Calculated properties

| formula | system | theory | remark | core-level C 1s binding-energy shift (relative to C bonded to 3 H and N in gaseous Sb(NMe2)3) [eV] | final-state (screening) part of the C 1s shift (relative to C bonded to 3 H and N in gaseous Sb(NMe2)3) [eV] |
|---|---|---|---|---|---|
| silanol-terminated SiO2 (α-cristobalite, (101) face) with 4.9 single ≡Si–OH sites per nm² | C atom (in C6H19N3Sb; bonded to 3 H and N; C-N 1.48 Å; one of 2 alike) of reacted Sb(NMe2)3 (turned into C6H19N3Sb (with H from the slab, on O)), adsorbed at an areal density of 0.61/nm² | r2SCAN ΔSCF on r2SCAN+rVV10 geometries | not checked against measurements; other products may be lower; less sure, as electrons probably drifted into a level that the hole pulls down | 0.75 | -0.57 |